transition-state theory on optB88-vdW//r2SCAN+rVV10 run on Pt(111) (clean surface), MoO2Cl2 adsorbed on a full inhibitor layer of butanal (bound by butanal → C4H7O* + ½ H2; 5.4 per nm²), less one molecule per cell,, 1.67 nm² supercell (remark: not checked against measurements; it binds more strongly between the inhibitors; rates may be too high at low temperature; the reference layer relaxed to a lower form; with estimated vibrations) finished: common logarithm of k_des in s⁻¹ for the molecularly adsorbed species leaving intact at 250 °C = 12.9
transition-state theory on rev-vdW-DF2//r2SCAN+rVV10 run on NH2/NH-terminated amorphous Si3N4 (4.3 NH2/nm², 4.3 NH/nm²), MoCl5 adsorbed on a full inhibitor layer of butyltrihydroxysilane (bound by Si(nBu)(OH)3 + NH2* → SiC4H11O3* + NH3; 3.4 per nm²), 1.16 nm² supercell (remark: not checked against measurements; its electronic state is in doubt; one patch of a glass that a learned potential made; the slab has a lower form; with estimated vibrations) finished: common logarithm of k_des in s⁻¹ for the molecularly adsorbed species leaving intact at 250 °C = 12.5
transition-state theory on rev-vdW-DF2//r2SCAN+rVV10 run on amorphous SiO2 with 4.1 OH per nm², bis(ethylcyclopentadienyl)ruthenium adsorbed on a full inhibitor layer of phenylphosphonic acid (bound by PhPO3H2 + OH* → PC6H6O3* + H2O; 3.4 per nm²), less one molecule per cell,, 1.45 nm² cell (remark: not checked against measurements; one patch of a glass that a learned potential made; the slab has a lower form; with estimated vibrations) finished: common logarithm of k_des in s⁻¹ for the molecularly adsorbed species leaving intact at 150 °C = 11.9
transition-state theory on rev-vdW-DF2//r2SCAN+rVV10 run on bare Cu(111), HfCl4 adsorbed on a full inhibitor layer of acetic acid (bound by AcOH → C2H3O2* + ½ H2; 6.7 per nm²), 1.48 nm² cell (remark: not checked against measurements; the inhibitors move aside, over an unknown barrier; with estimated vibrations) finished: common logarithm of k_des in s⁻¹ for the molecularly adsorbed species leaving intact at 250 °C = 10.1, common logarithm of k_des in s⁻¹ for the molecularly adsorbed species leaving intact at 350 °C = 11.2
transition-state theory on rev-vdW-DF2//r2SCAN+rVV10 run on a-Ta2O5 with a surface OH coverage of 4.7 per nm², tricarbonyl(trimethylenemethane)ruthenium adsorbed on a full inhibitor layer of butylphosphonic acid (bound by BuPO3H2 + OH* → PC4H10O3* + H2O; 4.7 per nm²), less one molecule per cell,, 1.27 nm² supercell (remark: not checked against measurements; one patch of a glass that a learned potential made; the reference layer relaxed to a lower form; the slab has a lower form; with estimated vibrations) finished: common logarithm of k_des in s⁻¹ for the molecularly adsorbed species leaving intact at 150 °C = 12.0
transition-state theory on ωB97M-V//r2SCAN+rVV10 run on (2×1)-reconstructed Si0.5Ge0.5(100) with each dimer atom capped by one H, B2H6 adsorbed, 1.22 nm² supercell (remark: not checked against measurements; one random arrangement of the alloy) finished: common logarithm of k_des in s⁻¹ for the molecularly adsorbed species leaving intact at 150 °C = 12.3, common logarithm of k_des in s⁻¹ for the molecularly adsorbed species leaving intact at 250 °C = 12.7, common logarithm of k_des in s⁻¹ for the molecularly adsorbed species leaving intact at 350 °C = 13.0, common logarithm of k_des in s⁻¹ for the molecularly adsorbed species leaving intact at 450 °C = 13.1
transition-state theory on optB88-vdW//r2SCAN+rVV10 run on a-MoO3 surface (4.1 OH nm⁻²) representing the native oxide of molybdenum, H2 adsorbed on a full inhibitor layer of ethanol (bound by EtOH + OH* → C2H5O* + H2O; 3.4 per nm²), 1.46 nm² supercell (remark: r2SCAN+rVV10 missed its lab check on layers' densities and losses; one patch of a glass that a learned potential made) finished: common logarithm of k_des in s⁻¹ for the molecularly adsorbed species leaving intact at 150 °C = 12.9
transition-state theory on HSE06-D3(BJ)//r2SCAN+rVV10 run on wurtzite CoO(0001) with 5.7 bridging OH per nm² (a model of cobalt's native oxide), bis(ethylcyclopentadienyl)ruthenium adsorbed on a full inhibitor layer of (dimethylamino)trimethylsilane (bound by SiMe3(NMe2) + H* → SiC3H9* + C2H7N; 2.8 per nm²), 1.40 nm² cell (remark: not checked against measurements; with estimated vibrations) finished: common logarithm of k_des in s⁻¹ for the molecularly adsorbed species leaving intact at 150 °C = 11.8